Computed values

Crystal, Space group, Case, Theory, Remark, Result
antipolar orthorhombic (Pbca) Hf0.25Zr0.75O2 with Ti on 3.12% of the cation sites, -, "stress-free, one quasi-random Zr24Hf7TiO64 cell", r2SCAN+rVV10, -, mean Bader charge of Ti 2.35 e; mean Bader charge of Zr 2.69 e; mean Bader charge of Hf 2.73 e; mean Bader charge of O -1.34 e
amorphous indium-gallium oxide (1:2 In:Ga), -, "O atom (bonded to 3 Ga at 1.84 to 1.98 Å), defect-free, quenched sample 4", LAK on r2SCAN geometries, such values missed their lab check; a learned potential made the glass, quadrupole coupling C_Q of ¹⁷O 5.32 MHz
Si-Si scission by F⁻(aq) (Si model cluster: SiH(SiH₃)₂-SiH₃), -, "6 further explicit waters, etchant at 1 mol/L, direct path with no adduct", r2SCAN-D4/SMD//B3LYP-D4, "this method missed its lab check; no saddle was found, so a constrained structure stands in for it", "Gibbs energy of the first transition state relative to the separated reactants (Si-F forms and Si-Si breaks, 25 °C) 121.2 kJ/mol"
C_Si–H complex near the interface between SiO₂ and the polar faces of 4H-SiC, -, "1.4 Å into the 4H-SiC from interface 2, the C face, (000-1), of 4H-SiC against SiO2", HSE, one site in one model; includes a wider rearrangement of the stack; its depth differs with its charge; not checked against measurements, binding energy (positive if bound) relative to a free H atom (charge +2 before and after) 1.80 eV; binding energy (positive if bound) relative to a free H atom (Fermi level at the VBM of 4H-SiC) 2.94 eV
Ir impurity at the Sigma 3 (112) symmetric tilt boundary about [11̄0] in bcc Mo, -, one solute atom per 0.73 nm², GGA-PBEsol, the same calculation in r2SCAN missed its lab check, segregation energy from a substitutional site in bulk Mo (negative if bound) (most stable site) -0.56 eV
amorphous Ga-Zn oxide (Ga:Zn = 1:1), -, "O atom (neighbours Ga at 1.88 Å (which has 4 O), Ga at 1.91 Å (4 O), Zn at 1.91 Å (3 O); 2.35 Å from the defect) at an O vacancy (charge +2; the missing O was bonded to 1 Ga and 3 Zn; nearest metals Ga at 2.1 Å, Zn at 2.2 Å, Zn at 2.3 Å, Zn at 2.4 Å and Zn at 3.7 Å)", r2SCAN with a full core hole, such values missed their lab check; a learned potential made the glass, shift of the onset of the O K-edge absorption (relative to the same atom without the defect) 0.17 eV; shift of the centroid of the O K-edge absorption (relative to the same atom without the defect) 0.11 eV
a-Sn-Zn-O (Sn:Zn = 1:1) containing an H_i defect, -, "charge -1, with H bonded to Zn at 1.74 Å, Sn at 1.77 Å, and 2.40 Å from the nearest O", r²SCAN, a learned potential made the glass; this method's wavenumbers just missed their lab check, highest harmonic wavenumber of H 1922 cm-1; Bader charge of H -0.45 e
"Al-substituted InAs (F-43m, 3.12% Al occupancy on the In site, 5.6×10²⁰ cm⁻³)", -, "periodic array of neutral dopants, at the undoped r2SCAN+rVV10 lattice, no spin-orbit coupling", r²SCAN, not checked against measurements, shift of the valence band edge on doping (aligned at the host's cores) -0.021 eV; spectral weight kept by the valence band edge 99 %; share of the valence band edge on Al 0.3 %; shift of the conduction band edge on doping (aligned at the host's cores) 0.011 eV; spectral weight kept by the conduction band edge 100 %; share of the conduction band edge on Al 1.0 %
TaAs, I41md, "free-standing 1.86 nm diameter [100] nanowire, 54 atoms per repeat, as Ta27As27, 300 K, current along the wire", RPBE on rescaled r2SCAN geometries, not checked against measurements; partly reconstructed from the ideal cut, ballistic conductance (Fermi level shifted by -0.2 eV) 8.22 G₀; ballistic conductance (Fermi level shifted by -0.1 eV) 7.12 G₀; ballistic conductance (Fermi level shifted by +0.1 eV) 6.94 G₀; ballistic conductance (Fermi level shifted by +0.2 eV) 8.93 G₀
4H-SiC, P63mc, "As on Si's site next to Ti on Si's site, 4H polytype, charge 0, spin 1/2, on the hexagonal site of Si and the quasi-cubic site of Si, about Cs symmetry, nucleus: Ti with 4 C at 2.01 to 2.13 Å, part of the defect and with the most spin", DD-PBE0 on HSE06 geometries, "transition-metal guests' couplings missed their lab check; the orbital term is left out, and may be large", axial ⁴⁷Ti hyperfine coupling b (A∥ = a + 2b) 11.7 MHz
second transition state in the aqueous cleavage of the Si-O bond of Si(OH)3-OH by water (helped by H2SO4), -, "3 further explicit waters, etchant at 1 mol/L, its parts already together, associative path; at this point: H transfer", ωB97M-V/SMD//B3LYP-D4, -, Si-O Wiberg bond order (bond to the leaving group) 0.39; intrinsic atomic orbital charge on the central Si 1.90 e; intrinsic atomic orbital charge on the leaving O -0.70 e
borophosphosilicate glass with a 3:2:14 molar ratio of boron to phosphorus to silicon (model composition Si₂₈B₆P₄O₇₅), -, "reaction Si-O + HCl → Si-Cl + H-O of one molecule with one Si-O bond, mean over 3 typical bonds", r2SCAN on r2SCAN+rVV10 geometries, "barely checked against measurements; the glass is a bond-switching model; probably about 0.2 eV too low, to judge by coupled cluster on molecules; at some sites the attacked bond doesn't fully break", transition-state energy (relative to the free gas and the empty glass) 1.84 eV; activation barrier (from the molecule's lowest state beside the bond) 1.98 eV
anatase TiO₂, -, "cobalt atom occupying a titanium lattice site (Co_Ti), charge -1, spin 2, about Cs symmetry, nucleus: O with 1 Co at 1.88 Å and 2 Ti at 1.92 to 1.97 Å, 1.88 Å from the atom with the most spin", DD-PBE0 on HSE06 geometries, -, isotropic ¹⁷O hyperfine coupling a -19.3 MHz; axial ¹⁷O hyperfine coupling b (A∥ = a + 2b) -3.19 MHz; quadrupole coupling eQVzz/h of ¹⁷O -2.23 MHz; net spin on the atom (in its Voronoi cell) 0.186 electrons
β-Si₃N₄(0001) with 6.0 NH₂/nm² and 6.0 NH/nm², -, "band of the Si-N stretch of NH2 bonded to Si (mixed with the motion of the slab's own bonds; rock of NH2 bonded to Si; 8 modes per cell) at the reacting site after the step N-H* + MoCl5 → N-MoCl4* + HCl, 1.5 nm² cell", r2SCAN+rVV10, "such values missed their lab check in r2SCAN+rVV10; other bonds also changed, which the equation doesn't show; the product may have lower forms", harmonic wavenumber of the band's lowest mode 856 cm-1; harmonic wavenumber of the band's highest mode 901 cm-1
Cl interstitial defect in amorphous InGaZnO₄, -, mean over sites, DD-PBE0 + transition-state theory with r2SCAN prefactors, a learned potential made the glass; not checked against measurements; a lower hop is often missed; one hop doesn't show how mobile it is, "log10 of the lowest-barrier hop's rate per second (charge -1, Cl moves to another place, at 100 °C) -3.8; log10 of the lowest-barrier hop's rate per second (charge -1, Cl moves to another place, at 250 °C) 1.0; log10 of the lowest-barrier hop's rate per second (charge -1, Cl moves to another place, at 400 °C) 3.6"
cubic Dy2O3 (dysprosium sesquioxide), No. 206, "Pt-on-Dy substitution, on the 24d site with 6 O neighbours at a mean 2.28 Å", r2SCAN with HSE06 band edges, the carriers may be the host's own; a charge may not be stable, highest stable charge 3 e
amorphous indium-zinc oxide (5:1 In:Zn), -, "O atom (bonded to 2 In and 1 Zn; to 2 In and 2 Zn without the defect; 3.56 Å from the defect) at interstitial H (charge +1; as a hydroxyl; nearest metals In at 2.6 Å, In at 2.6 Å, In at 2.6 Å, In at 2.8 Å and In at 3.4 Å)", r²SCAN, "not checked against measurements; a learned potential made the glass; without the cell's charged background, about 0.2 eV higher per unit of positive charge; with the core hole its sign may differ", initial-state O 1s binding-energy shift (relative to its element's mean in the defect-free film) -0.27 eV; initial-state O 1s binding-energy shift (relative to the same atom without the defect) 0.07 eV
surface-bound Mo(PF₃)₆ on silicon-terminated tetragonal MoSi₂(112), -, -, detailed balance with unit sticking on r2SCAN+rVV10//rev-vdW-DF2, the same calculation in rev-vdW-DF2 missed its lab check on binding energies, log10 of the desorption rate constant in s⁻¹ (200 °C) 11.6; log10 of the desorption rate constant in s⁻¹ (300 °C) 12.5; log10 of the desorption rate constant in s⁻¹ (400 °C) 13.2
Mg at the coincidence boundary between Mo (110) and Ti (0001), -, "one solute atom per 1.05 nm², matched at 15:14 surface cells, rotated by 0.4°, Ti strained by 1.4% and -0.6%", RPBE, "not checked against measurements; an idealized interface, with no sites tried inside the Ti; the partner has distorted; a lower, rearranged form isn't counted", segregation energy from a substitutional site in bulk Mo (negative if bound) (most stable site) 0.05 eV
penetration of atomic fluorine into the scandium-terminated (010) surface of ScSi, -, "axes c < a < b, the most weakly bound atom of an adsorbed layer of 10.3 F atoms/nm² (6 per cell), with the others left on the surface, from its most stable site on the surface to that up to 2.15 Å deep", RPBE + harmonic transition-state theory on rescaled rev-vdW-DF2 geometries and vibrations, "not checked against measurements; rough, as the saddle is mainly a motion of other atoms; the saddle leads to a state with another adatom moved", log10 of the rate constant in s⁻¹ (200 °C) 1.9; log10 of the rate constant in s⁻¹ (300 °C) 3.9; log10 of the rate constant in s⁻¹ (400 °C) 5.2
monoclinic HfO2, P21/c, "W on Hf's site next to a vacancy of O, charge -2, spin 1, on the O site with 3 Hf at a mean 2.08 Å, about C1 symmetry, nucleus: O with 2 Hf at 2.03 to 2.14 Å and 1 W at 2.06 Å, 2.06 Å from the atom with the most spin", DD-PBE0 on HSE06 geometries, the ground state is unsure, isotropic ¹⁷O hyperfine coupling a 0.18 MHz; axial ¹⁷O hyperfine coupling b (A∥ = a + 2b) 3.21 MHz; quadrupole coupling eQVzz/h of ¹⁷O -2.20 MHz; net spin on the atom (in its Voronoi cell) 0.120 electrons
"fluorinated β-Ga₂O₃(010), θ(F) = 11.6 nm⁻²", -, "ligand transfer F* + B(NMe2)3 → NMe2* + BF(NMe2)2, which hands NMe2 to a top Ga atom (originally bonded to 3 F and 2 O), 1.37 nm² cell", RPBE//r2SCAN+rVV10, "r2SCAN+rVV10 missed its lab check on barriers; a lower path may exist; a more strongly bound state lies off this path; the surface is metastable, as it has a lower form", "overall barrier (largest rise from any state to a later one, desorption included) 1.44 eV"
amorphous indium-zinc oxide (1:2 In:Zn), -, "In atom (bonded to 5 O; 3.57 Å from the defect) at interstitial H (charge -1; as H on metal; nearest metals In at 1.9 Å, In at 2.0 Å, Zn at 2.8 Å, In at 2.9 Å and Zn at 3.1 Å)", HSE06 on r2SCAN geometries, "such values missed their lab check, which had only other elements; a learned potential made the glass; usually not the lowest form at this charge", quadrupole coupling C_Q of ¹¹⁵In 192 MHz
Al vacancy near the interface of Si₃N₄ deposited on the polar faces of Al₀.₂₅Ga₀.₇₅N, -, "5.8 Å into the Al0.25Ga0.75N from interface 1, the metal face, (0001), of Al0.25Ga0.75N against Si3N4, at a site bonded to 4 N", TASK, one site in one model; the defect moves or rebonds away from this site; a broken-symmetry spin state; the same calculation in HSE06 missed its lab check, effective correlation energy U (charge +2) -1.11 eV; effective correlation energy U (charge +1) 0.58 eV